First-principles data

| compound | space group | measured | method | result |
|---|---|---|---|---|
| LiMg2TcN4 | Cmc21 | - | r2SCAN meta-GGA | D_calc 3.50 g/cc; ΔE vs. competing phases 11 meV/atom; cohesive energy per atom 4.49 eV per atom |
| Ge2Sb2Se3S2 | P-3m1 | - | optB86b-vdW | D_calc 5.34 g/cc; ΔE vs. competing phases 21 meV/atom |
| Bi2GeTe4 | R-3m | density = 7.54 g/cm³ (hexagonal) | r²SCAN+rVV10 | D_calc 7.31 g/cc; ΔE vs. competing phases 22 meV/atom; cohesive energy per atom 2.93 eV per atom |
| PbTeO3 | P21/m | PbTeO3 (tetragonal): density = 7.54 g/cm³ (calculated from X-ray cell) | rev-vdW-DF2 | D_calc 7.38 g/cc; ΔE vs. competing phases 33 meV/atom |
| Lu2Pd2Pb | P4/mbm | - | r²SCAN+rVV10 | D_calc 12.21 g/cc; ΔE vs. competing phases -38 meV/atom; cohesive energy per atom 5.10 eV per atom; N(E_F) 0.53 per eV per atom |
| La4Ge3 | I-43d | - | HSE06 hybrid DFT | D_calc 6.20 g/cc; ΔE vs. competing phases -45 meV/atom |
| Na2SrSnS4 | Fmm2 | Na2SrSnS4 (trigonal, R3c): density = 3.248 g/cm³ (calculated from X-ray cell) | r2SCAN meta-GGA | D_calc 3.29 g/cc; ΔE vs. competing phases 43 meV/atom; cohesive energy per atom 3.73 eV per atom |
| ZnSiAs2 | Pna21 | ZnSiAs2 (I-42d): density = 4.69 g/cm³ (298 K, pycnometry) | r2SCAN meta-GGA | D_calc 4.70 g/cc; cohesive energy per atom 3.24 eV per atom |
| Mn2Cu4GaAl | R-3m | - | r2SCAN meta-GGA | D_calc 7.40 g/cc; ΔE vs. competing phases 22 meV/atom; cohesive energy per atom 3.74 eV per atom; N(E_F) 0.31 per eV per atom |
| Hf2CoCuSn2 | P-4m2 | - | r2SCAN meta-GGA | D_calc 10.47 g/cc; ΔE vs. competing phases -99 meV/atom; cohesive energy per atom 5.09 eV per atom |
| Zr3AsTe3 | P63/m | - | r²SCAN+rVV10 | D_calc 6.04 g/cc; cohesive energy per atom 5.22 eV per atom; N(E_F) 0.521 per eV per atom |
| Zr3Po3I2Cl12 | P2 | - | rev-vdW-DF2 | D_calc 4.11 g/cc |
| β-ZrNCl | - | - | vdW-DF-cx | D_calc 4.48 g/cc; ΔE vs. competing phases -178 meV/atom |
| HfSb | P63/mmc | - | r²SCAN+rVV10 | D_calc 10.39 g/cc; cohesive energy per atom 5.30 eV per atom; N(E_F) 0.347 per eV per atom |
| Li2BeB | P21/m | - | DFT (PBE) | D_calc 1.09 g/cc; ΔE vs. competing phases 8 meV/atom; cohesive energy per atom 3.39 eV per atom; N(E_F) 0.21 per eV per atom |
| LiSrN | P-6m2 | - | r²SCAN+rVV10 | D_calc 4.23 g/cc; cohesive energy per atom 3.29 eV per atom |
| CaCrB4 | Cmmm | - | r2SCAN meta-GGA | D_calc 3.75 g/cc; ΔE vs. competing phases -6 meV/atom; cohesive energy per atom 5.49 eV per atom |
| Hg3Se2Cl2 | I213 | density = 7.65 g/cm³ (cubic, X-ray density) | r2SCAN meta-GGA | D_calc 7.12 g/cc; ΔE vs. competing phases -56 meV/atom; cohesive energy per atom 1.86 eV per atom |
| Nd2Si2O7 | P21/c | density = 5.01 g/cm³ (type G (pseudo-orthorhombic, P21/n), powder, 293 K, pycnometer) | r2SCAN meta-GGA | D_calc 5.55 g/cc; ΔE vs. competing phases -36 meV/atom |
| monoclinic AlNbO4 | C2/m | - | DFT (PBEsol) | D_calc 4.33 g/cc |
| ScRhSb | F-43m | - | DFT (PBEsol) | D_calc 7.37 g/cc; N(E_F) 0.92 per eV per atom |
| Tc3Pt4B2 | R-3m | - | DFT (PBEsol) | D_calc 15.87 g/cc; N(E_F) 1.03 per eV per atom |
| RbBiF4 | Cmc21 | RbBiF4 (Fm-3m): density = 6.3 g/cm³ | r2SCAN meta-GGA | D_calc 4.79 g/cc; ΔE vs. competing phases 53 meV/atom; cohesive energy per atom 3.81 eV per atom |
| Rb2AgInBr6 | Fm-3m | - | r²SCAN+rVV10 | D_calc 4.49 g/cc; ΔE vs. competing phases 16 meV/atom; cohesive energy per atom 2.95 eV per atom |
| Li6GeBr8 | Fm-3m | - | r²SCAN+rVV10 | D_calc 3.79 g/cc; ΔE vs. competing phases 8 meV/atom; cohesive energy per atom 3.20 eV per atom |
| Sr3SnSe2S2 | Fmm2 | - | r2SCAN meta-GGA | D_calc 4.35 g/cc; ΔE vs. competing phases 33 meV/atom; cohesive energy per atom 4.36 eV per atom |
| Ca2MgCd | Fm-3m | - | r2SCAN meta-GGA | D_calc 3.07 g/cc; ΔE vs. competing phases 25 meV/atom; cohesive energy per atom 1.96 eV per atom; N(E_F) 0.70 per eV per atom |
| NaBe2P2 | P-3m1 | - | r2SCAN meta-GGA | D_calc 2.19 g/cc; ΔE vs. competing phases 92 meV/atom; cohesive energy per atom 3.50 eV per atom; N(E_F) 0.27 per eV per atom |
| Cs4GeSi2Te6 | P1 | - | r2SCAN meta-GGA | D_calc 4.16 g/cc; cohesive energy per atom 3.02 eV per atom |
| C15 TaBe2 | - | density = 9.79 g/cm³ (powder, pycnometry) | r2SCAN meta-GGA | D_calc 9.59 g/cc; ΔE vs. competing phases 31 meV/atom; cohesive energy per atom 5.40 eV per atom; N(E_F) 0.41 per eV per atom |
| La3InS6 | Pnn2 | La3InS6 (La3InS6 type, P21212): density = 5.1 g/cm³ (single crystal, X-ray density) | r2SCAN meta-GGA | D_calc 4.93 g/cc; cohesive energy per atom 5.29 eV per atom |
| SrAuBi | P63mc | - | r2SCAN meta-GGA | D_calc 9.13 g/cc; ΔE vs. competing phases -68 meV/atom; cohesive energy per atom 3.35 eV per atom; N(E_F) 0.04 per eV per atom |